[a learned potential, quasi-harmonic to first order, on a structure that the potential relaxed and DFT didn't] B2BeC2 [Pbcm]: αc (300 K, MLIP) = 0.8 ppm/K
[HSE] Sr2Ta2O7 [Cmc21]: theoretical direct gap Eg^dir = 4.55 eV; vs measured: Sr2Ta2O7 (Cmcm): band gap = 4.6 eV (powder)
[r²SCAN] Li4N6Sr3Ti2 [C2/m]: magnetic moment per atom = 0.00 μB/atom
[r²SCAN] LiPdTl2 [P4/mmm]: magnetic moment per atom = 0.00 μB/atom
[a learned potential, which relaxed it where DFT didn't] Au2BaTl3 [P6/mmm]: V (MLIP-relaxed) = 26.12 Å3/atom, MLIP formation energy of the MLIP-relaxed structure = -0.235 eV atom⁻¹, MLIP E_hull (MLIP-relaxed structure) = 110 meV per atom
[r²SCAN] Ag2BaS2 [I41/amd]: theoretical band gap Eg = 2.46 eV
[r²SCAN] Zn2SnO4 [Pbam]: highest hole effective mass in any crystal direction = 4.50 m_0, splitting between the top two valence bands at the VBM = 0.15 eV
[r2SCAN+rVV10] Ba2ClN2 [C2/c]: ρ = 4.85 g/cm3, energy above the convex hull of competing phases = -62 meV per atom, cohesive energy (E_coh) = 4.59 eV atom⁻¹, total density of states (TDOS) at EF = 0.33 per eV per atom